Calculated properties

| crystal | space group | system | theory | remark | ΔE_sub [eV] |
|---|---|---|---|---|---|
| Pd5Ag7Sn3Sb | Pm | zinc substitutional on silver (site 6 of 7), 1 in 14 | PBEsol | - | -0.26 |
| Sc3InS | R-3m | germanium substitutional on indium, 1 in 7 | PBEsol | - | 0.40 |
| NbIrCu4 | F-43m | palladium substitutional on copper, 1 in 16 | LDA | doubtful: it includes the strain energy of another functional's geometry | 0.34 |
| In2AlAs3 | Cm | germanium substitutional on aluminum, 1 in 5 | rSCAN | doubtful: it includes the strain energy of another functional's geometry | 1.80 |
| Hf3Fe2In3 | P31m | cadmium substitutional on indium, 1 in 9 | PET-OMat-S (machine-learned potential) | - | 0.27 |
| ScFeSi | P4/nmm | Co substituting for Fe, 1 in 8 | HSE06 | - | -1.19 |
| cubic spinel CdIn2O4 | - | cobalt substitutional on indium, 1 in 8 | HSE06 | - | 1.29 |
| MgPt6Bi | P4/mmm | silver substitutional on platinum (next to 4 Mg and 8 Pt), 1 in 24 | MS-PBEl | doubtful: it includes the strain energy of another functional's geometry | 0.64 |
| Mn3Si | Fm-3m | Sn substituting for Mn (next to 8 Mn), 1 in 24 | r2SCAN | doubtful: the cells may be in different spin or electronic states, so their differences needn't come from the stated change | -0.12 |
| SrMg2AuGa | I4mm | zinc substitutional on magnesium, 1 in 10 | PBEsol | - | 0.15 |
| Y2Ir3Zn | R-3m | manganese substitutional on iridium, 1 in 12 | r2SCAN+rVV10 | - | 0.59 |
| K4Na2AsBi | P-6m2 | Sn substituting for Bi, 1 in 4 | BLYP | doubtful: it includes the strain energy of another functional's geometry | 1.31 |
| La7Pt2Te2 | Imm2 | K substituting for La (3-fold site), 1 in 21 | vdW-DF | doubtful: it includes the strain energy of another functional's geometry | 0.80 |
| RuIrCuAl | P4mm | palladium substitutional on copper, 1 in 8 | PET-OMat-S (machine-learned potential) | - | -0.71 |
| Sr6SeTe5 | C2/m | bismuth substitutional on tellurium (site 1 of 3), 1 in 15 | MACE-MPA-0+D3(BJ) (machine-learned potential) | - | 2.08 |
| Pt5PdSe12 | C2/m | arsenic substitutional on selenium (site 4 of 4), 1 in 24 | rVV10 | - | 0.29 |
| Hf3Ge3N8 | C2 | Al substituting for Ge (site 1 of 2), 1 in 6 | PET-OMat-S (machine-learned potential) | - | -1.81 |
| Cu2InAlS3Se | P1 | manganese substitutional on copper (site 1 of 2), 1 in 8 | LDA | doubtful: it includes the strain energy of another functional's geometry | 1.15 |
| CaZnIn5 | P4/mmm | tin substitutional on zinc, 1 in 4 | PBEsol | - | 0.34 |
| Heusler NbRu2Al | - | manganese substitutional on niobium, 1 in 8 | rVV10 | - | 0.96 |
| Mg2Sc6C | Fm-3m | nitrogen substitutional on carbon, 1 in 4 | SevenNet-0 (machine-learned potential) | - | -2.33 |
| In2Ga5P7 | Cm | tin substitutional on indium (site 2 of 2), 1 in 4 | r2SCAN+rVV10 | - | 1.59 |
| InAl4P3Sb2 | Cm | arsenic substitutional on phosphorus (site 3 of 3), 1 in 9 | N12 | - | 0.25 |
| Sc5InAl2 | I4/mcm | lutetium substitutional on scandium (6-fold site), 1 in 20 | MS0 | doubtful: it includes the strain energy of another functional's geometry | 0.23 |